| crystal | symmetry | system | theory | result | measured |
|---|---|---|---|---|---|
| CuAu-ordered In0.5Al0.5As | - | - | an independent-particle absorption spectrum (r2SCAN, shifted to HSE06's gap) | calculated height of the onset of absorption above the band gap 0.06 eV; birefringence at 589 nm 0.081; refractive index at 589 nm 3.45 | - |
| AsSb3Te6 | R3m | - | an independent-particle absorption spectrum (r2SCAN+D4, shifted to HSE06's gap) | calculated height of the onset of absorption above the band gap 0.08 eV; birefringence at 589 nm 1.489; refractive index at 589 nm 5.40 | - |
| cubic BZO | - | gap: HSE06, wavelength: 589, thickness: 500 | an independent-particle absorption spectrum (r2SCAN, shifted to HSE06's gap) | calculated height of the onset of absorption above the band gap 0.31 eV; refractive index at 589 nm 2.07; birefringence at 589 nm 0.000 | - |
| Ga2O5Pb | Cmcm | gap: HSE06, wavelength: 589, thickness: 500 | an independent-particle absorption spectrum (r2SCAN, shifted to HSE06's gap) | calculated height of the onset of absorption above the band gap 0.69 eV; refractive index at 589 nm 2.13; birefringence at 589 nm 0.196 | - |
| S4Sn3Sr | Pm | - | an independent-particle absorption spectrum (r2SCAN, shifted to HSE06's gap) | calculated height of the onset of absorption above the band gap 0.03 eV | - |
| Al2GeS | I-42d | gap: HSE06, wavelength: 589, thickness: 500 | an independent-particle absorption spectrum (r2SCAN, shifted to HSE06's gap) | calculated height of the onset of absorption above the band gap 0.57 eV; refractive index at 589 nm 3.36; birefringence at 589 nm 0.106 | - |
| Mg3MoO6 | R-3 | - | an independent-particle absorption spectrum (r2SCAN, shifted to HSE06's gap) | calculated height of the onset of absorption above the band gap 0.12 eV | - |
| CdInLiSe3 | Cm | - | an independent-particle absorption spectrum (r2SCAN+rVV10, shifted to HSE06's gap) | calculated height of the onset of absorption above the band gap 0.12 eV; birefringence at 589 nm 0.043; refractive index at 589 nm 2.66 | - |
| BaCo2(PO4)2 | P-3 | gap: own, wavelength: 589, thickness: 500 | r2SCAN+U | calculated height of the onset of absorption above the band gap 0.10 eV; calculated Kane energy of the transition across the least direct gap 0.03 eV; refractive index at 589 nm 1.68; birefringence at 589 nm 0.016 | - |
| ordered Mg0.2Zn0.8Te | P3m1 | gap: HSE06, wavelength: 589, thickness: 500 | an independent-particle absorption spectrum (r2SCAN, shifted to HSE06's gap) | calculated height of the onset of absorption above the band gap 0.11 eV; refractive index at 589 nm 2.89; birefringence at 589 nm 0.026 | - |
| ZnAl10O16 | R3m | - | an independent-particle absorption spectrum (r2SCAN, shifted to HSE06's gap) | calculated height of the onset of absorption above the band gap 0.19 eV; birefringence at 589 nm 0.010; refractive index at 589 nm 1.71 | - |
| Ba3In2O6 | I4/mmm | gap: HSE06, wavelength: 532, thickness: 500 | an independent-particle absorption spectrum (r2SCAN, shifted to HSE06's gap) | calculated height of the onset of absorption above the band gap 0.75 eV; refractive index at 532 nm 2.10; birefringence at 532 nm 0.050 | - |
| Sr2PbO4 | Cmce | gap: HSE06, wavelength: 589, thickness: 500 | an independent-particle absorption spectrum (r2SCAN, shifted to HSE06's gap) | calculated height of the onset of absorption above the band gap 0.51 eV; refractive index at 589 nm 2.09; birefringence at 589 nm 0.048 | - |
| β-tantalum oxynitride | - | - | an independent-particle absorption spectrum (r2SCAN+rVV10, shifted to HSE06's gap) | calculated height of the onset of absorption above the band gap 0.32 eV; birefringence at 589 nm 0.247; refractive index at 589 nm 2.81 | - |
| ordered Sn0.5Ge0.5O2 | Cmmm | - | an independent-particle absorption spectrum (r2SCAN, shifted to HSE06's gap) | calculated height of the onset of absorption above the band gap 0.82 eV; birefringence at 589 nm 0.073; refractive index at 589 nm 1.98 | - |
| Ca4Mg3H14 | P-62m | gap: G0W0, wavelength: 589, thickness: 500 | an independent-particle absorption spectrum (r2SCAN, shifted to G0W0's gap) | calculated height of the onset of absorption above the band gap 0.18 eV; refractive index at 589 nm 1.88; birefringence at 589 nm 0.050 | - |
| Rh2O3(II)-type indium(III) oxide | - | - | an independent-particle absorption spectrum (r2SCAN, shifted to HSE06's gap) | calculated height of the onset of absorption above the band gap 0.50 eV; birefringence at 589 nm 0.014; refractive index at 589 nm 2.13 | In2O3 (Ia-3): refractive index 2.1 |
| Ba2O5Sc2 | Ima2 | - | an independent-particle absorption spectrum (r2SCAN, shifted to HSE06's gap) | calculated height of the onset of absorption above the band gap 0.48 eV; birefringence at 589 nm 0.023; refractive index at 589 nm 1.98 | - |
| CuInS5Zn3 | P1 | - | an independent-particle absorption spectrum (r2SCAN+rVV10, shifted to HSE06's gap) | calculated height of the onset of absorption above the band gap 0.08 eV; birefringence at 589 nm 0.037; refractive index at 589 nm 2.58 | - |
| takedaite (tricalcium diborate) | - | gap: HSE06, wavelength: 589, thickness: 500 | an independent-particle absorption spectrum (r2SCAN, shifted to HSE06's gap) | calculated height of the onset of absorption above the band gap 0.75 eV; refractive index at 589 nm 1.73; birefringence at 589 nm 0.094 | - |
| CsH3Mn | R-3m | - | an independent-particle absorption spectrum (r2SCAN, shifted to HSE06's gap) | calculated height of the onset of absorption above the band gap 0.39 eV; birefringence at 589 nm 0.467; refractive index at 589 nm 2.19 | - |
| CdSc2S4 | Fd-3m | gap: HSE06, wavelength: 589, thickness: 500 | an independent-particle absorption spectrum (r2SCAN, shifted to HSE06's gap) | calculated height of the onset of absorption above the band gap 0.19 eV; refractive index at 589 nm 2.69; birefringence at 589 nm 0.000 | - |
| LaMnN3 | C2/m | - | an independent-particle absorption spectrum (r2SCAN, shifted to HSE06's gap) | calculated height of the onset of absorption above the band gap 0.42 eV; birefringence at 589 nm 1.528; refractive index at 589 nm 3.54 | - |
| fergusonite LuNbO4 | C2/c | - | an independent-particle absorption spectrum (r2SCAN, shifted to HSE06's gap) | calculated height of the onset of absorption above the band gap 0.18 eV; birefringence at 589 nm 0.130; refractive index at 589 nm 2.18 | - |
| ordered ZnSe0.8S0.2 | R3m | - | an independent-particle absorption spectrum (r2SCAN, shifted to HSE06's gap) | calculated height of the onset of absorption above the band gap 0.06 eV | - |
| ScAl(BO3)2 | R-3 | - | an independent-particle absorption spectrum (r2SCAN, shifted to HSE06's gap) | calculated height of the onset of absorption above the band gap 0.32 eV; birefringence at 589 nm 0.053; refractive index at 589 nm 1.79 | - |
| K2ZnO2 | Ibam | gap: HSE06, wavelength: 589, thickness: 500 | an independent-particle absorption spectrum (r2SCAN, shifted to HSE06's gap) | calculated height of the onset of absorption above the band gap 0.08 eV; refractive index at 589 nm 1.77; birefringence at 589 nm 0.071 | - |
| La2O5Re | I4/m | gap: HSE06, wavelength: 589, thickness: 500 | an independent-particle absorption spectrum (r2SCAN, shifted to HSE06's gap) | calculated height of the onset of absorption above the band gap 0.06 eV; refractive index at 589 nm 2.40; birefringence at 589 nm 0.190 | - |
| Ca2MoO6Ta | P2_1/m | - | an independent-particle absorption spectrum (r2SCAN, shifted to HSE06's gap) | calculated height of the onset of absorption above the band gap 0.16 eV; birefringence at 589 nm 0.223; refractive index at 589 nm 2.97 | - |
| stannum indium sulfide (In4SnS8) | R3m | gap: own, wavelength: 589, thickness: 500 | r²SCAN | calculated height of the onset of absorption above the band gap 0.97 eV; calculated Kane energy of the transition across the least direct gap 0.11 eV; refractive index at 589 nm 2.73; birefringence at 589 nm 0.026 | - |
| Cu2GeS2Te2Zn | C2 | - | an independent-particle absorption spectrum (r2SCAN+rVV10, shifted to HSE06's gap) | calculated height of the onset of absorption above the band gap 0.04 eV; birefringence at 589 nm 0.771; refractive index at 589 nm 3.35 | - |
| F2OPb2 | P4_2/nmc | - | an independent-particle absorption spectrum (r2SCAN, shifted to HSE06's gap) | calculated height of the onset of absorption above the band gap 0.25 eV; birefringence at 589 nm 0.023; refractive index at 589 nm 2.07 | - |